DFT results

With PBEsol, we obtain for cubic ordered GaAs0.75P0.25 (P-43m) a GH of 45.64 GPa, a Young's modulus (Voigt–Reuss–Hill average) of 113.4 GPa, an energy relative to the composition-weighted average of GaAs and GaP in their F-43m forms of 6.000 meV atom⁻¹, an isotropic Poisson ratio (VRH) of 0.242, a Vickers hardness (empirical model) of 6.891 GPa and an aggregate compressional wave velocity VP of 5.157 km/s. With MACE-MPA-0 (machine-learned potential), we obtain for monoclinic InAl5P4As2 (Cm) a GH of 38.64 GPa, a Young's modulus (Voigt–Reuss–Hill average) of 101.0 GPa, a maximum phonon frequency at Γ (simulation cell) of 410.4 cm^-1 and an energy relative to the composition-weighted average of In3P2As and Al3P2As in their Cm forms of 23.42 meV atom⁻¹. Calculations on monoclinic Cd2Pb3Te5 (C2/m) with PET-OMAD-S (machine-learned potential) yield a GH of 18.58 GPa, a Young's modulus (Voigt–Reuss–Hill average) of 48.93 GPa, an isotropic Poisson ratio (VRH) of 0.317, an aggregate compressional wave velocity VP of 2.933 km/s, a transverse elastic wave velocity in the polycrystal of 1.520 km/s and a θD from elastic constants of 161.8 K. Calculations on tetragonal NiPtCoRu (P4mm) with MACE-MPA-0 (machine-learned potential) yield a GH of 108.4 GPa, a Young's modulus (Voigt–Reuss–Hill average) of 279.5 GPa, a stiffness matrix element C11 of 412.8 GPa, a stiffness matrix element C12 of 119.6 GPa, a stiffness matrix element C13 of 164.4 GPa and a stiffness matrix element C33 of 280.2 GPa. With MACE-MPA-0 (machine-learned potential), we obtain for trigonal Zn6Eu3As5P (P31m) a GH of 31.38 GPa, a Young's modulus (Voigt–Reuss–Hill average) of 80.32 GPa, a maximum phonon frequency at Γ (simulation cell) of 260.0 cm^-1, an energy relative to the composition-weighted average of EuZn2P2 and EuZn2As2 in their P-3m1 forms of 1.488 meV atom⁻¹, an isotropic Poisson ratio (VRH) of 0.280 and an aggregate compressional wave velocity VP of 4.006 km/s. With MACE-MPA-0 (machine-learned potential), we obtain for tetragonal BiSnSr2P2 (P4mm) a GH of 10.19 GPa, a Young's modulus (Voigt–Reuss–Hill average) of 27.92 GPa, a stiffness matrix element C11 of 68.68 GPa, a stiffness matrix element C12 of 37.34 GPa, a stiffness matrix element C13 of 18.51 GPa and a stiffness matrix element C33 of 47.27 GPa. Calculations on cubic Co2AlBe (Fm-3m) with PBEsol yield a GH of 120.7 GPa, a Young's modulus (Voigt–Reuss–Hill average) of 301.8 GPa, a maximum phonon frequency at Γ (simulation cell) of 442.1 cm^-1, a direction-averaged Drude plasma frequency of 5.584 eV, an orientationally averaged ρλ figure of merit of 9.125 10⁻¹⁶ Ω m² and an energy relative to the composition-weighted average of BeCo and AlCo in their Pm-3m forms of 41.05 meV atom⁻¹. Calculations on orthorhombic Co2Hf3Ge3 (Cmcm) with SevenNet-l3i5 (machine-learned potential) yield a GH of 43.22 GPa, a Young's modulus (Voigt–Reuss–Hill average) of 118.8 GPa, an isotropic Poisson ratio (VRH) of 0.375, an aggregate compressional wave velocity VP of 4.401 km/s, a transverse elastic wave velocity in the polycrystal of 1.969 km/s and a θD from elastic constants of 261.3 K. Calculations on orthorhombic PdPtSi2 (Pmn21) with SevenNet-0 (machine-learned potential) yield a GH of 28.82 GPa, a Young's modulus (Voigt–Reuss–Hill average) of 81.36 GPa, an isotropic Poisson ratio (VRH) of 0.412, an aggregate compressional wave velocity VP of 4.437 km/s, a transverse elastic wave velocity in the polycrystal of 1.720 km/s and a θD from elastic constants of 234.2 K. Calculations on Ni4P2SbAsS4 (P1) with SevenNet-l3i5 (machine-learned potential) yield a GH of 37.18 GPa, a Young's modulus (Voigt–Reuss–Hill average) of 100.0 GPa, a maximum phonon frequency at Γ (simulation cell) of 409.1 cm^-1 and an energy relative to the composition-weighted average of Ni2PAsS2 and Ni2PSbS2 in their P21 forms of 3.955 meV atom⁻¹. Calculations on orthorhombic Sc5YN6 (Cmmm) with PET-MAD-S 1.6 (machine-learned potential) yield a GH of 155.7 GPa, a Young's modulus (Voigt–Reuss–Hill average) of 364.2 GPa, an isotropic Poisson ratio (VRH) of 0.169, an aggregate compressional wave velocity VP of 9.191 km/s, a transverse elastic wave velocity in the polycrystal of 5.798 km/s and a θD from elastic constants of 832.5 K. Calculations on tetragonal ordered ZnS0.2Se0.8 (I-4m2) with PET-MAD-S 1.6 (machine-learned potential) yield a GH of 30.82 GPa, a Young's modulus (Voigt–Reuss–Hill average) of 79.55 GPa, a stiffness matrix element C11 of 111.6 GPa, a stiffness matrix element C12 of 28.26 GPa, a stiffness matrix element C13 of 50.31 GPa and a stiffness matrix element C33 of 89.20 GPa. Calculations on orthorhombic ordered Mg0.5Zn0.5O (Cmmm) with r2SCAN yield a GH of 36.01 GPa, a Young's modulus (Voigt–Reuss–Hill average) of 98.65 GPa, an isotropic Poisson ratio (VRH) of 0.370, an aggregate compressional wave velocity VP of 6.520 km/s, a transverse elastic wave velocity in the polycrystal of 2.965 km/s and a θD from elastic constants of 430.7 K. With MACE-MPA-0+D3(BJ) (machine-learned potential), we obtain for La4Pt4BiSb3 (P-43m) a GH of 29.66 GPa, a Young's modulus (Voigt–Reuss–Hill average) of 80.77 GPa, a maximum phonon frequency at Γ (simulation cell) of 149.3 cm^-1, an energy relative to the composition-weighted average of LaPtBi and LaPtSb in their F-43m forms of -0.467 meV atom⁻¹, an isotropic Poisson ratio (VRH) of 0.362 and an aggregate compressional wave velocity VP of 3.663 km/s. With PBEsol, we obtain for InAlO3 (R3) a GH of 86.00 GPa, a Young's modulus (Voigt–Reuss–Hill average) of 219.4 GPa, a stiffness matrix element C11 of 349.3 GPa, a stiffness matrix element C12 of 136.3 GPa, a stiffness matrix element C13 of 72.71 GPa and a stiffness matrix element C33 of 246.2 GPa. With SevenNet-l3i5 (machine-learned potential), we obtain for In2Ga2AlAs5 (Cm) a GH of 26.88 GPa, a Young's modulus (Voigt–Reuss–Hill average) of 69.46 GPa, an isotropic Poisson ratio (VRH) of 0.292, a Vickers hardness (empirical model) of 4.059 GPa, an aggregate compressional wave velocity VP of 4.313 km/s and a transverse elastic wave velocity in the polycrystal of 2.338 km/s. With PET-OMat-S (machine-learned potential), we obtain for monoclinic V2Cd2O7 (C2/m) a GH of 24.53 GPa, a Young's modulus (Voigt–Reuss–Hill average) of 66.83 GPa, an isotropic Poisson ratio (VRH) of 0.362, an aggregate compressional wave velocity VP of 5.051 km/s, a transverse elastic wave velocity in the polycrystal of 2.348 km/s and a θD from elastic constants of 320.1 K. With PET-OMat-S (machine-learned potential), we obtain for monoclinic Co2InLi3O6 (C2/m) a GH of 53.93 GPa, a Young's modulus (Voigt–Reuss–Hill average) of 140.2 GPa, a maximum phonon frequency at Γ (simulation cell) of 550.1 cm^-1, an energy relative to the composition-weighted average of LiCoO2 and LiInO2 in their R-3m forms of 51.01 meV atom⁻¹, an isotropic Poisson ratio (VRH) of 0.300 and an aggregate compressional wave velocity VP of 6.005 km/s. Calculations on Pb4SnSeTe4 (R3m) with PET-OMAD-S (machine-learned potential) yield a GH of 20.32 GPa, a Young's modulus (Voigt–Reuss–Hill average) of 52.56 GPa, a stiffness matrix element C11 of 69.99 GPa, a stiffness matrix element C12 of 22.47 GPa, a stiffness matrix element C13 of 36.04 GPa and a stiffness matrix element C33 of 52.48 GPa. Calculations on orthorhombic Y4Mg2GeSb3 (Amm2) with PET-MAD-S 1.6 (machine-learned potential) yield a GH of 36.53 GPa, a Young's modulus (Voigt–Reuss–Hill average) of 89.29 GPa, a maximum phonon frequency at Γ (simulation cell) of 216.9 cm^-1 and an energy relative to the composition-weighted average of MgY2Ge2 and MgY2Sb2 in their P4/mbm forms of 18.16 meV atom⁻¹. With PET-OMat-S (machine-learned potential), we obtain for trigonal AlVSb (P3112) a GH of 84.00 GPa, a Young's modulus (Voigt–Reuss–Hill average) of 206.4 GPa, a stiffness matrix element C11 of 233.0 GPa, a stiffness matrix element C12 of 58.00 GPa, a stiffness matrix element C13 of 76.41 GPa and a stiffness matrix element C33 of 256.2 GPa. Calculations on orthorhombic NiK2As2 (Cmcm) with PET-OMat-S (machine-learned potential) yield a GH of 12.09 GPa, a Young's modulus (Voigt–Reuss–Hill average) of 30.14 GPa, an isotropic Poisson ratio (VRH) of 0.246, an aggregate compressional wave velocity VP of 3.205 km/s, a transverse elastic wave velocity in the polycrystal of 1.860 km/s and a θD from elastic constants of 204.2 K. With SevenNet-l3i5 (machine-learned potential), we obtain for V2Pt5NiSi8 (Pm) a GH of 52.28 GPa, a Young's modulus (Voigt–Reuss–Hill average) of 142.9 GPa, a maximum phonon frequency at Γ (simulation cell) of 401.2 cm^-1, an isotropic Poisson ratio (VRH) of 0.367, an aggregate compressional wave velocity VP of 5.037 km/s and a transverse elastic wave velocity in the polycrystal of 2.310 km/s. With SevenNet-l3i5 (machine-learned potential), we obtain for SbVSe4 (Imma) a GH of 10.88 GPa, a Young's modulus (Voigt–Reuss–Hill average) of 29.21 GPa, an isotropic Poisson ratio (VRH) of 0.342, an aggregate compressional wave velocity VP of 2.922 km/s, a transverse elastic wave velocity in the polycrystal of 1.432 km/s and a θD from elastic constants of 162.7 K. Calculations on monoclinic ordered In0.25Ga0.25Al0.5 (Pm) with PET-OMat-S (machine-learned potential) yield a GH of 9.28 GPa, a Young's modulus (Voigt–Reuss–Hill average) of 26.22 GPa and a maximum phonon frequency at Γ (simulation cell) of 264.3 cm^-1. Calculations on rhombohedral Sn2HfCdAu2 (R3m) with PET-OMAD-S (machine-learned potential) yield a GH of 23.73 GPa, a Young's modulus (Voigt–Reuss–Hill average) of 65.81 GPa, a stiffness matrix element C11 of 132.1 GPa, a stiffness matrix element C12 of 81.66 GPa, a stiffness matrix element C13 of 76.85 GPa and a stiffness matrix element C33 of 134.7 GPa. Calculations on monoclinic V2Ti2GeSi7 (C2) with SevenNet-0 (machine-learned potential) yield a GH of 57.60 GPa, a Young's modulus (Voigt–Reuss–Hill average) of 154.2 GPa and an isotropic Poisson ratio (VRH) of 0.338. With PBEsol, we obtain for trigonal SnSi2CGe2 (P3m1) (remark: doubtful) a GH of 59.26 GPa, a Young's modulus (Voigt–Reuss–Hill average) of 146.0 GPa, a stiffness matrix element C11 of 178.4 GPa, a stiffness matrix element C12 of 50.12 GPa, a stiffness matrix element C13 of 38.82 GPa and a stiffness matrix element C33 of 204.1 GPa. With MACE-MPA-0 (machine-learned potential), we obtain for rhombohedral TiZrCd2O6 (R3) a GH of 36.97 GPa, a Young's modulus (Voigt–Reuss–Hill average) of 98.93 GPa, a maximum phonon frequency at Γ (simulation cell) of 673.3 cm^-1, an energy relative to the composition-weighted average of CdZrO3 and CdTiO3 in their R32 forms of -2.961 meV atom⁻¹, an isotropic Poisson ratio (VRH) of 0.338 and an aggregate compressional wave velocity VP of 5.138 km/s. Calculations on orthorhombic AlGaInAs3 (Pmm2) with PET-OMAD-S (machine-learned potential) yield a GH of 30.79 GPa and a Young's modulus (Voigt–Reuss–Hill average) of 78.95 GPa. Calculations on monoclinic VHfO4 (Pc) with PET-OMat-S (machine-learned potential) yield a GH of 91.81 GPa, a Young's modulus (Voigt–Reuss–Hill average) of 239.3 GPa, an isotropic Poisson ratio (VRH) of 0.303, an aggregate compressional wave velocity VP of 6.607 km/s, a transverse elastic wave velocity in the polycrystal of 3.512 km/s and a θD from elastic constants of 526.8 K. Calculations on monoclinic Mo3TaW4 (Pm) with PET-OMat-S (machine-learned potential) yield a GH of 90.96 GPa, a Young's modulus (Voigt–Reuss–Hill average) of 244.2 GPa, a maximum phonon frequency at Γ (simulation cell) of 251.0 cm^-1, an energy relative to the composition-weighted average of WMo and WTa in their Ama2 forms of -10.48 meV atom⁻¹, an isotropic Poisson ratio (VRH) of 0.342 and an aggregate compressional wave velocity VP of 5.008 km/s.